DFT results

Task: estimate the rVV10 result for a sheet of PtSe2Br2 (C2/m) (2 layers).
Answer: cleavage energy E<sub>cl</sub> 0.39 J m⁻²

Task: estimate the r2SCAN+SOC result for Zn<sub>2</sub>In<sub>3</sub> (P4/mbm, no. 127).
Answer: DOS within ~0.2 eV of E<sub>F</sub> 0.388 states/eV per atom

Task: estimate the r2SCAN result for LaLu3Cr4C2Si4 (Amm2).
Answer: DOS within ~0.4 eV of E<sub>F</sub> 0.686 states/eV per atom and energy relative to the composition-weighted average of La<sub>2</sub>Cr<sub>2</sub>CSi<sub>2</sub> and Lu<sub>2</sub>Cr<sub>2</sub>CSi<sub>2</sub> in their I4/mmm forms 34.70 meV per atom

Q: What does LDA give for a neutral vacancy on the Ag sublattice in AgCrTiS<sub>4</sub> (I2<sub>1</sub>2<sub>1</sub>2<sub>1</sub>, no. 24) (28-atom supercell) (remark: doubtful: the moment doesn't fit the electron count, so bands are partly filled on this k-mesh)?
A: The total spin moment m<sub>s</sub> of the cell is 11.12 μB and the maximum local spin moment is 2.982 μB.

Q: What does r2SCAN give for a Ni-on-Al substitution in C11b Cr<sub>2</sub>Al (I4/mmm, no. 139) (with 11.1% nickel)?
A: The DOS within ~0.4 eV of E<sub>F</sub> is 0.773 states/eV per atom.

Q: What does HSE06 give for a neutral vacancy on the Se sublattice in a sheet of ordered MoS<sub>0.5</sub>Se<sub>0.5</sub>Te (36-atom supercell) (remark: doubtful)?
A: The electron affinity χ is 4.17 eV.

Task: estimate the r2SCAN result for PtCo7Si3Ge (Pm).
Answer: DOS within ~0.4 eV of E<sub>F</sub> 0.566 states/eV per atom, spin polarization P close to the Fermi level -35.65 % and maximum local spin moment 1.303 μB

Q: What does LDA give for a Cd-on-Au substitution in CaAuGa<sub>6</sub> (P4/mmm, no. 123) (1 in every 4 substituted) (remark: doubtful: it includes the strain energy of another functional's geometry)?
A: The substitutional energy is 1.24 eV.

Task: estimate the r2SCAN result for a Eu-on-K substitution in tetragonal potassium niobate (1 in every 6 substituted) (remark: doubtful).
Answer: total spin moment m<sub>s</sub> of the cell 6.733 μB and maximum local spin moment 6.702 μB

Task: estimate the HSE06 result for the (10-10) surface of NaLaSe2 (R-3m) (12.5 Å film).
Answer: mean nearest-neighbour distance 2.862 Å, separation of the film's two opposite outermost atomic planes 11.35 Å and smallest interatomic separation 2.690 Å

Q: What does TPSS give for orthorhombic cesium dihydrogen arsenate (remark: doubtful)?
A: The hole effective mass m<sub>h</sub>* harmonically averaged over directions is 6.713 m_e.

Q: What does PBEsol give for a neutral vacancy on the Ga sublattice (3-fold site) in Ba<sub>2</sub>Sr<sub>3</sub>InGa<sub>5</sub> (P-6m2, no. 187) (pure-element reservoirs, 33-atom supercell)?
A: The defect formation enthalpy ΔH<sub>f</sub> is 1.40 eV.

Q: What does PBEsol give for NbNi<sub>2</sub>(001) surface (I4/mmm, no. 139) (7.8 Å thin film)?
A: The DOS within ~0.2 eV of E<sub>F</sub> is 1.022 states/eV per atom.

Task: estimate the PBEsol result for KTlCl<sub>2</sub> (Fm-3m, no. 225).
Answer: elastic constant C<sub>44</sub> 9.12 GPa, Poisson's ratio (Hill) 0.298, v<sub>L</sub> (polycrystal) 2.947 km s⁻¹, v<sub>t</sub> (polycrystal) 1.580 km s⁻¹ and θ<sub>D</sub> from the mean sound velocity 176.4 K

Task: estimate the PBEsol result for Ti<sub>2</sub>WRu (P4/mmm, no. 123).
Answer: DOS within ~0.4 eV of E<sub>F</sub> 0.820 states/eV per atom

Task: estimate the BLYP result for a neutral vacancy on the Ag sublattice in AgCu<sub>4</sub>In (F-43m, no. 216) (24-atom supercell).
Answer: DOS within ~0.4 eV of E<sub>F</sub> 0.338 states/eV per atom

Q: What does MVS give for Hf<sub>3</sub>Zn<sub>2</sub>(110) surface (P4/mmm, no. 123) (9.1 Å thin film)?
A: The DOS within ~0.2 eV of E<sub>F</sub> is 0.785 states/eV per atom.

Task: estimate the r2SCAN result for a Cd-on-Ca substitution in Ba<sub>2</sub>CaRuO<sub>6</sub> (Fm-3m, no. 225) (1 in every 4 substituted) (remark: not the ground state).
Answer: a-axis length 8.335 Å, ⟨d⟩ from the doped site to its 6 NNs 2.243 Å and change in average atomic volume -0.307 %

Measurements on Ga (Cmce) find a mean surface energy of 0.77 J/m² (293 K).
Q: What does WC give for the (010) surface of Ga (Cmcm) (12.0 Å film) (remark: doubtful: it includes the strain energy of another functional's geometry)?
A: The E<sub>surf</sub> is 0.73 J m⁻².

Q: What does LDA give for GeBiTe3 (P-31m) (remark: doubtful: it includes the strain energy of another functional's geometry)?
A: The enthalpy of formation is -0.11 eV per atom.

Q: What does PBEsol give for Ba<sub>2</sub>AuO<sub>4</sub>(001) surface (I4/mmm, no. 139) (12.9 Å thin film)?
A: The DOS within ~0.2 eV of E<sub>F</sub> is 0.139 states/eV per atom.

Q: What does MACE-MPA-0 (machine-learned potential) give for CsCo<sub>2</sub>P<sub>2</sub>(100) surface (I4/mmm, no. 139) (5.5 Å thin film)?
A: The E<sub>surf</sub> is 0.94 J m⁻².

Task: estimate the r2SCAN result for an Au-on-K substitution in KLaO<sub>2</sub> (P6<sub>3</sub>/mmc, no. 194) (1 in every 8 substituted).
Answer: substitutional energy 2.79 eV

Q: What does PBEsol give for a S-on-O substitution in Sc<sub>3</sub>IrO (Cmcm, no. 63) (1 in every 6 substituted)?
A: The substitutional energy is 3.18 eV.